Within PBEsol, a neutral As vacancy (site 4 of 4) in InGa$_{4}$As$_{4}$Sb (space group Cm) (30-atom cell, from the pure elements) is found to have a formation energy of 3.11 eV.
Y2Co3Al (space group R-3m) was studied in HSE06, where its density of states within about 0.4 eV of the Fermi level equals 0.474 states/eV per atom.
Within EV93, a sheet of SbSeCl (space group P21/m) (2 layers) is found to have an ionization potential of 5.69 eV.
Within PBEsol, the (110) surface of IrCoCuAl (space group F-43m) (4.1 Å film) is found to have a density of states within about 0.2 eV of the Fermi level of 1.302 states/eV per atom, a spin polarisation near the Fermi level of -65.84 % and a largest spin moment on one atom of 1.558 μB.
Within r2SCAN+SOC, Hg replacing In in PdAu$_{3}$In (space group C2/c) (1 in 6) (remark: doubtful: it includes the strain energy of another functional's geometry) is found to have a substitution energy of 0.81 eV.
K replacing La (next to 12 Ge) in La$_{2}$IrGe$_{3}$ (space group P6/mmm) (1 in 8) was studied in HSE06, where its density of states within about 0.4 eV of the Fermi level equals 0.338 states/eV per atom.
The (110) surface of La2PdAl2 (space group C2/m) (8.4 Å film) was studied in r2SCAN, where its work function equals 3.26 eV.
The (100) surface of Hf2Ga2Al (space group Fdd2) (4.7 Å film) was studied in HSE03, where its density of states within about 0.2 eV of the Fermi level equals 0.520 states/eV per atom.
A (110)-oriented surface of Nb$_{3}$In (space group P4/mmm) (4.8 Å film) was studied in LDA, where its density of states within about 0.2 eV of the Fermi level equals 1.362 states/eV per atom.
Within PBEsol, Co7Ge2Si2 (space group P3m1) is found to have a lattice constant a of 3.869 Å and a lattice constant c of 9.684 Å.
A sheet of Hf3ZrSe6Te2 (space group Cm) (2 layers) was studied in r2SCAN+D3(BJ), where its calculated band gap equals 0.25 eV.
Within PBEsol, ordered Mg$_{1.75}$Cd$_{0.25}$Rh (space group C2) (middle pair) is found to have a density of states within about 0.4 eV of the Fermi level of 0.446 states/eV per atom and an interaction energy of the pair (negative for attraction) of 0.013 eV.
Within PBEsol, a (10-10)-oriented surface of Co$_{2}$Ni$_{2}$Cu (space group P-3m1) (6.4 Å film) is found to have a net magnetic moment of 0.95 μB per atom.
Within PBEsol, the (100) surface of SmScO3 (space group Pnma) (5.7 Å film) is found to have a largest spin moment on one atom of 4.949 μB.
Ca$_{2}$Au$_{2}$Al (space group C2/c) was studied in PET-OMat-S (machine-learned potential), where its lowest optical phonon at the zone centre (negative if imaginary) equals 44.45 cm⁻¹.
Within LDA, a (110)-oriented surface of BaAu$_{2}$Si (space group I4$_{1}$/amd) (3.8 Å film) (remark: doubtful: the gap is so narrow that the bands may be crossed or inverted) is found to have a calculated band gap of 0.09 eV.
Within r2SCAN, Ta replacing Hf (6-fold site) in HfGeSiN$_{4}$ (space group Cm) (1 in 4) is found to have a lattice constant a of 9.925 Å, a lattice constant b of 6.093 Å, a lattice constant c of 5.976 Å, a mean distance from the doped site to its 6 nearest neighbours of 2.091 Å and a change in volume per atom of -2.130 %.
A neutral La vacancy (next to 1 As, 2 Ge and 3 S) in La$_{4}$GeAsS$_{2}$ (space group P2/m) (32-atom cell) was studied in optPBE-vdW, where its density of states within about 0.4 eV of the Fermi level equals 0.354 states/eV per atom.
lanthanum(III) tungstate (space group C2/c) was studied in HSEsol, where its calculated widest gap near the Fermi level equals 5.354 eV and its calculated gap between filled and empty levels equals 5.354 eV.
Np$_{2}$Pd$_{2}$In (space group P4/mbm) was studied in PBEsol (remark: not the ground state), where its density of states within about 0.2 eV of the Fermi level equals 3.415 states/eV per atom, its spin polarisation near the Fermi level equals 84.38 % and its largest spin moment on one atom equals 3.418 μB.
A (100)-oriented surface of Hf$_{2}$ZrNbN$_{4}$ (space group I-4m2) (11.2 Å film) was studied in r2SCAN+SOC (remark: doubtful: it includes the strain energy of another functional's geometry), where its surface energy equals 1.52 J/m².
Within MACE-MPA-0 (machine-learned potential), ZnGeN2 (space group I-42d) is found to have a formation energy of -0.24 eV per atom.
A neutral Zn-on-Ru antisite in RuPtZnAl (space group F-43m) (32-atom cell) was studied in r2SCAN, where its mean outward shift of the defect site's first shell of neighbours equals 0.055 Å and its largest shift of a host atom equals 0.087 Å.
MgCu2Zn4 (space group R-3m) was studied in MACE-MPA-0 (machine-learned potential), where its volume equals 14.5 Å³ per atom.
A neutral Cd vacancy in CuCdAlS$_{3}$ (space group Cm) (36-atom cell) was studied in r2SCAN (remark: doubtful: the moment doesn't fit the electron count, so bands are partly filled on this k-mesh), where its calculated widest gap near the Fermi level equals 1.462 eV and its calculated gap between filled and empty levels equals 0.000 eV.
Within r2SCAN, substitutional Sn on the Al site (site 3 of 4) in InGaAl4Sb6 (space group No. 1) (1 in 8) is found to have a lattice constant a of 4.453 Å, a lattice constant b of 7.709 Å, a lattice constant c of 11.72 Å, a mean distance from the doped site to its 4 nearest neighbours of 2.860 Å and a change in volume per atom of 2.556 %.
A (001)-cut slab of TiZnBi (about 14 Å thick ({001} on the underlying tetragonal axes), with As for the outermost Bi) was studied in HSE03+SOC, where its density of states within about 0.2 eV of the Fermi level equals 0.448 states/eV per atom.
HfNi$_{4}$Al$_{3}$ (space group P4/mmm) was studied in r2SCAN, where its density of states within about 0.4 eV of the Fermi level equals 0.503 states/eV per atom.
Within r2SCAN+rVV10, a neutral Pd-on-Mg antisite (14-fold site) in Mg$_{3}$Pd$_{4}$Al (space group I4/mmm) (32-atom cell) is found to have a density of states within about 0.4 eV of the Fermi level of 0.358 states/eV per atom.
Ga replacing Si in orthorhombic platinum silicide (6.25% Ga) was studied in r2SCAN, where its lattice constant a equals 5.610 Å, its lattice constant b equals 3.611 Å, its lattice constant c equals 5.973 Å, its mean distance from the doped site to its 8 nearest neighbours equals 2.659 Å and its change in volume per atom equals 0.188 %.
Within r2SCAN, CaInO$_{2}$Cl (space group C2/m) is found to have a formation energy of -2.38 eV per atom.
Within r2SCAN, Ta$_{4}$RhGa (space group I422) is found to have a lattice constant a of 6.333 Å, a lattice constant c of 5.057 Å, a density of 14.68 g/cm³, a mean distance to the nearest neighbour of 2.648 Å and a mean distance from Ga to its 10 nearest neighbours of 2.671 Å.